Computed values

GGA-PBEsol run on Mo at the Σ7 (0001) twist grain boundary in hcp Ru, 0.75 solute atoms per nm² (remark: the same calculation in r2SCAN missed its lab check) finished: min. E_seg, E(most stable segregation site) − E(most stable site in bulk Ru) = -0.14 eV